Computed values

cubic sodium iridium germanide Na3Ir4Ge4 (I-43m) by r²SCAN => net moment 0.0 μB per atom
orthorhombic intermetallic Ca2Pd2Bi (Fdd2) by r²SCAN => density 6.98 g/cm³, energy above competing phases 109 meV/atom, cohesive energy 3.66 eV/atom, states at Fermi level 0.63 per eV per atom
rhombohedral mercury indium sulfide Hg2In2S (01-15) (R-3m) by the study of adsorption in HSE06+D4 (starting from r²SCAN+rVV10's structures) => adsorption energy of CO by HSE06+D4 -0.15 eV
rhombohedral LaFeO3 (12-32) (R-3c) by r²SCAN+U => surface energy 1.2 J/m²
monoclinic zirconium titanium telluride ZrTiTe4 (P2/m) by r²SCAN+rVV10 => energy of formation -0.9 eV per atom
tetragonal intermetallic Co4Zn (I4/m) by r²SCAN => largest atomic moment 1.97 μB, magnetisation 1.51 T, size of the spin polarisation at Fermi level 65 %, lead of parallel spins over the best other order 161 meV per magnetic atom
Gd2W3O12 (Pbcn) by r²SCAN (remark: the magnetic order is undecided) => net moment 0.0 μB per atom
orthorhombic intermetallic Ac3Cu (010) (Pnma), slab: large by RPBE => adsorption energy of C by RPBE 1.69 eV, adsorption energy of CO by RPBE -1.78 eV, adsorption energy of C less that of CO by RPBE 3.47 eV
orthorhombic barium copper cobalt oxide Ba7Cu24CoO32 (Fmm2) by r²SCAN+U => density 5.42 g/cm³, energy above competing phases 46 meV/atom
tetragonal BaCaMg2P2F2 (P4/nmm) by r²SCAN => net moment 0.0 μB per atom
Sc3CuO (Cmcm) by r²SCAN => volume 16 Å³ per atom
orthorhombic strontium calcium phosphide Sr2CaP2 (Cmc21) by DD-RSH-CAM with spin-orbit coupling => computed band gap 2.4 eV
tetragonal Ag4SbSe5 (001) (I4/m) by r²SCAN => adsorption energy of CO by r2SCAN -0.27 eV
tetragonal silver zinc indium telluride AgZnInTe3 (I-42d) by HSE06 => computed band gap 1.3 eV
NaRh4As3 (P4/mmm) by r²SCAN => net moment 0.0 μB per atom
Y2Cu3 (Cmcm) by r²SCAN => energy of formation -0.2 eV per atom